DFT results

Task: estimate the r²SCAN result for oxygen vacancy with 2 incorporated fluorine atoms near the interface of amorphous HfO$_{2}$ on amorphous SiO$_{2}$ (5.5 Å into the amorphous SiO2 from interface 1) (remark: one site in one model; not checked against measurements).
Answer: binding energy of 2 F atoms relative to separate interstitials 4.8 Å into amorphous SiO$_{2}$ (positive if bound), Fermi level at the amorphous HfO$_{2}$ valence-band edge 7.57 eV, binding energy of 2 F atoms relative to separate interstitials 4.8 Å into amorphous SiO$_{2}$ (positive if bound), Fermi level in the middle of the amorphous HfO$_{2}$ band gap 4.37 eV and BE (positive if bound) vs. 2 separate interstitial F 4.8 Å into a-SiO$_{2}$, E$_{F}$ set at the a-HfO$_{2}$ CBM -0.07 eV